Computed values

According to DFT (PBEsol), BaPBr [Cc] has a theoretical band gap of 0.3 eV.

At the DFT (PBEsol) level, H₂CaCdO₂Cl₂ [P3m1] (superlattice period 1 + 1) shows a mean electron mass of 0.44 m_e.

At the DFT (r2SCAN) level, rock-salt AgCl shows a hole mass (harmonic mean over directions) of 0.713 m_e.

According to PET-MAD-S 1.6 (machine-learned potential), the Mo-Al-Ir compound Mo₆AlIr [Pm3̄] (superlattice period 1 + 1) has a bulk modulus of 198 GPa.

According to DFT (PBEsol), InGa2AlP4 [Pm] has a mean electron mass of 0.14 m_e.

At the PW91 level, a sheet of WSeTe (remark: doubtful) shows an ionization energy of 5.2 eV.

According to SevenNet-l3i5 (machine-learned potential), Mg₂PI [R3m] has a volume of 30 Å³/atom.

According to DFT (r2SCAN), Nb₂CN [P6̄m2] (superlattice period 1 + 1) has a volume of 11 Å³/atom.

According to PBE+D3(BJ), a 2D sheet of InPN₂ has a density of states within about 0.2 eV of the Fermi level of 0.221 states/eV per atom.

At the r2SCAN+rVV10 level, a sheet of GaTe (two layers, turned 180°, Te over a hollow) shows a theoretical smallest direct gap of 1.591 eV.

At the DFT (PBE) level, SnHfSrBaO₆ [R3̄m] (superlattice period 2 + 2) shows an energy of formation of -2.8 eV/atom.

At the PET-OMat-S (machine-learned potential) level, Ta2MoWN4 [P-6m2] (1 + 1 superlattice) shows a shear modulus (Hill average) of 179.9 GPa, a Young's modulus (Hill average) of 460.4 GPa, an elastic constant C11 of 601.1 GPa, an elastic constant C12 of 203.5 GPa, an elastic constant C13 of 222.4 GPa and an elastic constant C33 of 642.0 GPa.

According to r2SCAN+D4, a 2D sheet of Bi₂S₃ (bismuth sulfide) (2L, θ = 180°, S atop S) has an ionization energy of 6.6 eV.

According to DFT-LDA, a 2D sheet of SnS₂ (tin sulfide) (parallel bilayer, S-on-S stacking) has an ionization energy of 6.9 eV.

At the DFT-LDA level, a sheet of NbS2 shows a work function of 6.3 eV.

According to DFT (r2SCAN), Ag₂TaNbO₆ (silver tantalum niobium oxide) [R3̄] (superlattice period 1 + 1) has a density of 8.011 g/cm³, a mean distance to the nearest neighbour of 2.080 Å, a lattice constant a of 5.522 Å, a lattice constant c of 13.79 Å, a mean distance from Ta to its 6 nearest neighbours of 1.993 Å and a mean distance from Nb to its 6 nearest neighbours of 1.993 Å.

According to DFT (PBE), the Pt-Ni-Cu compound PtNi₂Cu [P3m1] has a theoretical band gap of 0.0 eV.

According to DFT (PBEsol), Cd2SiGeN4 [P3m1] (1 + 1 superlattice) has an elastic constant C44 of 43.99 GPa.

According to DFT (PBEsol), InAlCd₂Cu₂Mn₂ [P4mm] (superlattice period 2 + 2) (remark: doubtful: differences from other cells or methods may come from unequal k-meshes, smearings or other settings) has a net moment of 0.7 μB/atom.

At the MACE-MPA-0+D3(BJ) (machine-learned potential) level, a 2D sheet of ordered GaSe₀.₅S₀.₅ (untwisted bilayer, S facing a hollow of the other layer) shows a binding energy of the two layers of 0.310 J/m².

At the DFT (PBE) level, WNbSSe₃ [Pmm2] shows a density of states within about 0.4 eV of the Fermi level of 0.421 states/eV per atom.

At the DFT (PBEsol) level, ordered In₀.₅Al₀.₅P [Pmc2₁] shows a density of 3.720 g/cm³, a mean distance to the nearest neighbour of 2.408 Å, a lattice constant a of 3.995 Å, a lattice constant b of 6.925 Å, a lattice constant c of 6.575 Å and a mean distance from In to its 4 nearest neighbours of 2.535 Å.

At the DFT-LDA level, MoWSe₂S₂ [P6̄m2] (superlattice period 2 + 2) shows a hole mass (harmonic mean over directions) of 0.777 m_e.

At the DFT (PBEsol) level, W6ReMo [P2/m] (2 + 2 superlattice) shows a mean distance from Re to its 8 nearest neighbours of 2.719 Å and a mean distance from Mo to its 8 nearest neighbours of 2.724 Å.

According to SevenNet-0 (machine-learned potential), zinc-blende AlAs [F-43m] has a shear modulus (Hill average) of 35.03 GPa, a Young's modulus (Hill average) of 89.87 GPa, an elastic constant C11 of 102.6 GPa, an elastic constant C12 of 52.13 GPa, an elastic constant C44 of 43.61 GPa and a Poisson's ratio (Hill average) of 0.283. In experiments on it, the shear modulus is 42.4 GPa, the Young's modulus is 116 GPa, the C11 is 119.3 GPa (zinc blende, 300 K), the C12 is 57.2 GPa (zinc blende, 300 K), the C44 is 59.9 GPa (zinc blende, 77 K) and the Poisson's ratio is 0.3 (zincblende).

According to MACE-MPA-0+D3(BJ) (machine-learned potential), Ga₃In₃P₅As [Cm] (superlattice period 1 + 1) has a transverse speed of sound in a polycrystal of 2.711 km/s and an elastic Debye temperature of 314.7 K.

According to DFT (PBE), a 2D sheet of TiSe₂ (titanium selenide) (bilayer, 180° twist, Se on top of Ti) has an electron affinity of 5.7 eV.

At the DFT (PBE) level, the Ag-Cu-Sn compound Ag₅CuSn₂ [Pmm2] shows an energy of formation of 0.0 eV/atom.

According to optB88-vdW, a 2D sheet of PtNiSe₂ (platinum nickel selenide) (bilayer, 180° twist, Se on top of Pt) has a density of states within about 0.2 eV of the Fermi level of 0.616 states/eV per atom.

At the DFT (PBE) level, the V-Co compound VCo₃ [I4/mmm] shows a density of states within about 0.4 eV of the Fermi level of 1.159 states/eV per atom, a spin polarisation near the Fermi level of -23.25 % and a largest spin moment on one atom of 1.008 μB.

According to AM05, CsSnClI2 [Pmmm] has an energy of formation of -1.3 eV/atom.

According to DFT (PBEsol), NaAgSe (sodium silver selenide) [P4/mmm] (superlattice period 2 + 2) has a volume of 23 Å³/atom.